formula & symmetry & system & theory & remark & result \\
\hline
NaYIn$_{2}$Br$_{6}$ & R3 & - & PBEsol & - & calculated smallest direct gap 3.249 eV \\
Ga3BAs2Sb2 & Pmm2 & - & PET-OMAD-S (machine-learned potential) & - & elastic Debye temperature 297.9 K \\
La4As & Pm-3m & - & HSE06 & - & formation energy -0.5 eV/atom \\
B$_{3}$NP$_{2}$ & Imm2 & - & GFN1-xTB (tight binding) & - & lowest optical phonon at the zone centre (negative if imaginary) 265.9 cm⁻¹ \\
Lu$_{2}$InSn$_{3}$O$_{6}$ & C2/m & - & HSE06 & - & formation energy -2.0 eV/atom \\
Sr$_{3}$Ga$_{3}$Ge$_{2}$SbO$_{14}$ & P321 & (0001) plane strained biaxially by +1.5% & r2SCAN+D3(BJ) & without LO-TO splitting & highest zone-center phonon 828 cm-1 \\
dimolybdenum nitride & R$\bar{3}$m & pressure: 2 GPa & rSCAN & - & density of states within about 0.2 eV of the Fermi level 0.537 states/eV per atom; mean Fermi velocity 4.105 10⁵ m/s \\
Mg$_{2}$Zn$_{3}$Te$_{5}$ & I$\bar{4}$m2 & [110] axis strained uniaxially by +1.5% & HSE12s & - & calculated smallest direct gap 2.487 eV \\